Simulation summary

compound	case	functional	remark	result
SiO<sub>2</sub>(101) surface in the α-cristobalite phase with a silanol number of 4.9 OH/nm² (single silanols)	etch step (*O)3Si(NH2) + HCl(g) → (*O)2SiCl(NH2) + *OH (HCl breaking the Si-O back bond), A<sub>cell</sub> = 1.63 nm²	r²SCAN+rVV10	so low a frequency is only rough	lower limit of the transition-state imaginary vibrational frequency 69 cm-1
Si(100)-(2×1) with H-Si-Si-H surface dimers (one H per dimer atom)	reaction Si-H* + hexyne → Si-(hexyne·H)* (hexyne = 3-hexyne), in-plane cell area 1.18 nm²	r²SCAN+rVV10	an unconfirmed saddle	TS imaginary frequency (lower bound) 42 cm-1; zero-point energy correction to the transition-state energy relative to the separated reactants -0.06 eV